DFT results

| Compound | Symmetry | Theory | Splitting of the top two valence bands [eV] |
|---|---|---|---|
| La4N2Te3 | Pnma | r2SCAN+rVV10 | 0.00 |
| K5NaO3 | C2/m | r2SCAN meta-GGA | 0.00 |
| Na4CdUO6 | C2/m | r2SCAN meta-GGA | 0.00 |
| Sr2PbSnO6 | P2_1/c | r2SCAN meta-GGA | 0.00 |
| C15H13N3 | P-1 | r2SCAN+rVV10 | 0.00 |
| Rb2PbF4 | Pbam | r2SCAN meta-GGA | 0.00 |
| SrCaHgAs2 | Cmc2_1 | r2SCAN+rVV10 | 0.09 |
| ReF7 | P-1 | r2SCAN+rVV10 | 0.01 |
| C13H14ClNO2S2 | P2_1 | r2SCAN+rVV10 | 0.00 |
| CsMo3I3Cl4 | P-31c | r2SCAN+U+rVV10 | 0.00 |
| Fr4CdAs2 | R-3m | r2SCAN+rVV10 | 0.31 |
| C32H28N2O6S2 | P-1 | r2SCAN+rVV10 | 0.08 |
| BaLa2H8 | Immm | r2SCAN meta-GGA | 0.94 |
| NaBC4O8 | Cmcm | r2SCAN meta-GGA | 0.00 |
| C10H9N3O2S | P-1 | r2SCAN+rVV10 | 0.21 |
| TmP5 | P2_1/m | r2SCAN meta-GGA | 0.22 |
| Rb2PbTe3O12 | R-3m | r2SCAN meta-GGA | 0.00 |
| C6H6AgNO4 | P2_1/c | r2SCAN+rVV10 | 0.00 |
| CS2 | Cmce | r2SCAN+rVV10 | 0.00 |
| RbAlCl4 | Pnma | r2SCAN+rVV10 | 0.00 |
| Ac2H2TeS | P-3m1 | r2SCAN meta-GGA | 0.00 |
| ordered Hf0.75Ti0.25Se2 | R-3m | r2SCAN+rVV10 | 0.00 |
| Cu2MoS4 | P-42m | r2SCAN+rVV10 | 0.00 |
| NiO2 | P6_3mc | r2SCAN+U+rVV10 | 0.00 |
| Zr3O3N2 | Cm | r2SCAN meta-GGA | 0.07 |
| AgSc(SeO4)2 | R-3 | r2SCAN meta-GGA | 0.00 |
| phase III Na2SO4 | - | r2SCAN meta-GGA | 0.20 |
| FrK2F3 | P-3m1 | r2SCAN meta-GGA | 0.01 |
| SiHTe | C2/m | r2SCAN+rVV10 | 0.48 |
| LaGaSe2 | Cm | r2SCAN+rVV10 | 0.38 |
| HgGa2Se3S | P1 | r2SCAN+rVV10 | 0.00 |
| LiTl2SbSe4 | I-4 | r2SCAN+rVV10 | 0.39 |